Calculated properties

crystal, symmetry, method, average volume per atom [Å³ per atom]
Ti2FeS4, "C2/m, monoclinic", MACE-MPA-0 (machine-learned potential), 16